Formula; Space group; System; Theory; Remark; Result
Fe3Co4NiB4; Cm; Ru-for-Fe substitution (next to 4 B, 5 Co, 3 Fe and 3 Ni), on 1 of 9 sublattice sites; MACE-MPA-0 (machine-learned potential); -; ΔE_sub 0.57 eV
Hf2SnS5Se; Cm; -; r2SCAN+D3(BJ); -; electron band mass 0.53 m_e
MnRhTe; F-43m; (110) slab, thickness t = 8.6 Å; HSE06; doubtful: it includes the strain energy of another functional's geometry; surface energy γ 0.92 J/m2
Cd3Zn3Te3SSe2; Cm; -; HSE06; -; formation energy from the elements -0.67 eV atom⁻¹
NbRhCo2; P4/mmm; neutral Rh vacancy, 32-atom cell; SOGGA; -; DOS within ~0.4 eV of E_F 1.065 states/eV per atom
Mg3Ga2Si3N8; P-4; -; HSE06; -; "computed max. energy gap near E_F 4.198 eV; computed energy gap between occupied and unoccupied states 4.198 eV"
Hf3SnSe8; P2/m; neutral H at an interstitial site, 24 atoms per supercell, pure elements as reference; MACE-MPA-0+D3(BJ) (machine-learned potential); -; defect formation enthalpy ΔH_f 0.23 eV
WMoS3Se; P-3m1; Br-for-S substitution (site 2 of 3), on 1 of 18 sublattice sites; r2SCAN+D3(BJ); doubtful: the moment doesn't fit the electron count, so bands are partly filled on this k-mesh; "computed max. energy gap near E_F 0.307 eV; computed energy gap between occupied and unoccupied states 0.000 eV"
LaPdIn4; Cmcm; -; HSE06; -; computed E_g 0.00 eV
VMoF6; R-3; -; HSE06; -; "cell parameter a 5.317 Å; c-axis lattice parameter 13.78 Å"
HfPd9Bi2; P4/mmm; neutral Pd vacancy defect (site 4 of 4), 24 atoms per supercell, pure elements as reference; HSE06; doubtful: it includes the strain energy of another functional's geometry; defect formation enthalpy ΔH_f 1.75 eV
Pd4Ag5; I4/mmm; (001) surface, 6.0 Å film; r2SCAN+D3(BJ); -; surface energy γ 1.76 J/m2